[HSE06] Mg3CdTe4 (P-43m), Mo on Mg's site, an ordered alloy: r_min(Mo–Te), charge state q = +2 = 2.64 Å, displacement of Mo from the lattice site in charge state +2 = 0.01 Å, r_min(Mo–Te), charge state q = +1 = 2.69 Å, displacement of Mo from the lattice site in charge state +1 = 0.12 Å, r_min(Mo–Te), charge state q = 0 = 2.78 Å, displacement of Mo from the lattice site in charge state 0 = 0.08 Å
[r2SCAN+rVV10] rhombohedral Bi2Te3, substitutional Mo impurity at the Bi site: r_min(Mo–Te), charge state q = 0 = 2.84 Å, displacement of Mo from the lattice site in charge state 0 = 0.24 Å